Simulation summary

When the (111) surface of TiGaAl2 (P4/mmm, #123) is calculated with DFT-r2SCAN, the specific surface energy is 0.87 J/m².